* Rh₂AgZn₃ in Cmmm: GGA-PBEsol minimum optical phonon frequency ω_min at the Γ point (imaginary modes negative) 78.88 cm⁻¹
* TaRu₅Al₄ in P4/mmm: HSEsol mean density of states in a window of roughly ±0.4 eV centred on E_F 0.378 states/eV per atom
* niobium gallium carbide MAX phase in P6₃/mmc, Si_C center, 1 in 8: GGA-PBEsol mean density of states in a window of roughly ±0.4 eV centred on E_F 0.438 states/eV per atom
* Al₂Mo₃W₂ in R3̄m: LDA mean density of states in a window of roughly ±0.4 eV centred on E_F 0.826 states/eV per atom
* NbAgIn₂ in P4/mmm, neutral Va_Ag center, 32-atom cell: r2SCAN+D3(BJ) mean density of states in a window of roughly ±0.4 eV centred on E_F 0.322 states/eV per atom
* In3AlO6 in P-6m2, (11-20) surface, 6.8 Å film: HISS calculated band gap 3.47 eV
* Pb4SnS5 in C2/m: GGA-PBEsol atomic volume 25.3 Å³ per atom
* BaRh2Zn2 in I4/mmm, Sr substituting for Ba, 1 in 5: r²SCAN a 4.504 Å, lattice parameter c 9.945 Å, average bond length at the dopant site (18 nearest neighbors) 3.385 Å, change in cell volume per atom -1.408 %
* W₃ReSSe₇ in P1: GFN1-xTB (tight binding) (remark: doubtful: it relaxed to a cell whose proportions differ from the given one's by over 8%) mean density of states in a window of roughly ±0.4 eV centred on E_F 0.230 states/eV per atom
* Y3Pt2Ga4 in C2/m: GGA-PBEsol ΔH_f -0.97 eV/atom
* FePd₇ in Fmmm, Pt_Pd center (next to 12 Pd), 1 in 28: GGA-PBEsol mean density of states in a window of roughly ±0.4 eV centred on E_F 1.127 states/eV per atom, near-E_F spin polarization -17.33 %, total spin moment m_s of the cell 21.31 Bohr magnetons, highest spin moment of any atom 3.343 Bohr magnetons
* BaCoSO in P2₁/m, La_Ba center, 1 in 8: AM05 (remark: doubtful: the moment doesn't fit the electron count, so bands are partly filled on this k-mesh) total spin moment m_s of the cell 0.671 Bohr magnetons, highest spin moment of any atom 1.979 Bohr magnetons
* CsFeGaF₆ in P312, (112̄0) surface plane, 5.4 Å film: PET-OMat-S (machine-learned potential) specific surface energy 0.30 J/m²
* HfPd₂Cu in P4/mmm, (110) surface plane, 4.7 Å film: HSE calculated band gap 0.00 eV
* CsAlTe2 in C2/c: MGGAC hole effective mass (harmonic mean over directions) 1.092 m0
* EuSnF₇ in P2₁, (001) surface plane, 8.1 Å film: r²SCAN calculated band gap 0.79 eV
* CaZn₂Bi₂ in P3̄m1, (101̄1) surface plane, 10.4 Å film: vdW-DF3-opt2 calculated lowest direct band-gap energy E_dir 0.346 eV
* Sr2Au3Al6 in P-62m, (10-10) surface, 6.9 Å film: r2SCAN+SOC (remark: doubtful) mean density of states in a window of roughly ±0.2 eV centred on E_F 0.515 states/eV per atom
* TaNbCo5Ni in P4/mmm, neutral Co vacancy (next to 8 Co and 4 Nb), 32-atom cell: r²SCAN (remark: doubtful: the cells may be in different spin or electronic states, so their differences needn't come from the stated change) mean density of states in a window of roughly ±0.4 eV centred on E_F 0.514 states/eV per atom, total spin moment m_s of the cell 9.373 Bohr magnetons
* SnGeSe₃ in P3̄1m, Bi_Sn center, 1 in 6: r2SCAN+rVV10 ΔE_sub -0.18 eV
* pyrite palladium pernitride, (001) surface plane, 12.1 Å film: HSE calculated band gap 0.00 eV
* FeRh2Sn in I4/mmm, (100) surface, 6.1 Å film: GGA-PBEsol specific surface energy 1.95 J/m²
* TlAsS2 in P-1, sheet, 2 layers: rev-vdW-DF2 hole effective mass (harmonic mean over directions) 0.709 m0
* TaMo₂CN₂ in P6̄m2, (112̄0) surface plane, 7.2 Å film: GAM calculated band gap 0.00 eV